MnCo2Ge (space group Fm-3m), neutral Co vacancy, 32-atom cell, from the pure elements | DFT-PBE | defect formation energy 0.8 eV
MnRh, (110) film, about 8 Å thick | DFT-PBEsol | net magnetization 2.0 Bohr magnetons per atom
trigonal Ti3W3Al2C4 (space group P-3m1, trigonal) | DFT-PBE | lattice parameter along the a axis 3.027 Å | c-axis lattice parameter 18.74 Å
trigonal ScInAlAs3 (space group P3m1, trigonal), C_As defect (next to 3 In and 3 Sc), 8.33% C substitution | DFT (LDA) | density of states within about 0.4 eV of the Fermi energy 0.271 states/eV per atom
G-phase MnAl12(001), 11.1 Å thin film | DFT-r2SCAN | WF 4.0 eV
hexagonal Ti3C2Ge (space group P63/mmc, hexagonal), As_Ge defect, 1/8 substitution | DFT-PBEsol | density of states within about 0.4 eV of the Fermi energy 0.319 states/eV per atom
CdZnO2 (space group R3m), (11-20) surface, 5.1 Å film | DFT-PBE | electron affinity 4.6 eV
MoTe2, neutral V_Mo defect in a sheet, 36 atoms per supercell | DFT-PBEsol (remark: doubtful: the moment doesn't fit the electron count, so bands are partly filled on this k-mesh) | net spin magnetisation per cell 0.555 Bohr magnetons | largest local spin magnetic moment μ_spin 0.040 Bohr magnetons
tetragonal TiVO4(100) (space group I-4m2, tetragonal), 7.5 Å thin film | DFT (LDA) (remark: doubtful: it includes the strain energy of another functional's geometry) | γ_surf 0.8 J/m²
C54-TiSi2(001), 4.3 Å thin film | DFT-PBE | nearest-neighbor distance averaged over all atoms 2.483 Å | z_max − z_min of the slab's atomic positions 2.228 Å | shortest nearest-neighbor distance 2.451 Å
monoclinic MoCrO5S (space group Pm, monoclinic) | PBE+D3(BJ) | mean interlayer d-spacing 5.160 Å
trigonal NiZnGaBi (space group P3m1, trigonal) | SevenNet-l3i5 (machine-learned potential) | cell volume per atom 20 Å³ per atom
LiSiNO (space group Pca21), (100) surface, 13.0 Å film | PET-OMat-S+D3(BJ) (machine-learned potential) | γ_surf 2.0 J/m²
BN, 2D sheet | PBE+D3(BJ) | electron affinity 1.1 eV
cubic Ti4C3N (space group Pm-3m, cubic), neutral C_i defect, pure-element reservoirs, 32-atom supercell | DFT-r2SCAN | defect formation energy 4.1 eV
tetragonal HfZrTi2N4 (space group I4/mmm, tetragonal) | SevenNet-l3i5 (machine-learned potential) | elastic constant C44 110.0 GPa
MnAl2O4 spinel (space group Fd-3m, cubic), neutral V_Mn defect, 56 atoms per supercell | DFT-r2SCAN (remark: doubtful: the moment doesn't fit the electron count, so bands are partly filled on this k-mesh) | calculated widest band gap in the vicinity of the Fermi level 3.527 eV | calculated occupied-unoccupied gap 0.000 eV
rock-salt PbTe (space group Fm-3m), (110) surface, 11.5 Å film | vdW-DF2 (remark: doubtful: it includes the strain energy of another functional's geometry) | γ_surf 0.4 J/m²
orthorhombic TiSe(001) (space group Pnma, orthorhombic), 9.3 Å thin film | DFT-PBEsol | density of states within about 0.2 eV of the Fermi energy 1.393 states/eV per atom
phenacite-type Ge3N4(0001), 6.2 Å thin film | DFT (LDA) | VBM depth below vacuum 6.3 eV
tetragonal Ga4AlP2As3(100) (space group I-4m2, tetragonal), 5.9 Å thin film | DFT-PBEsol | nearest-neighbor distance averaged over all atoms 2.388 Å | z_max − z_min of the slab's atomic positions 4.503 Å | shortest nearest-neighbor distance 2.347 Å
trigonal SrZn2Sb2 (space group P-3m1, trigonal) | AM05 (remark: doubtful: it includes the strain energy of another functional's geometry) | E_f -0.4 eV atom⁻¹
trigonal TiHfSe4 (space group P-3m1, trigonal), Al_Hf defect, 1/4 substitution | rev-vdW-DF2 | substitution energy 2.3 eV
RhIrO4 (space group Cmmm), (100) surface, 6.4 Å film | DFT-r2SCAN | WF 6.5 eV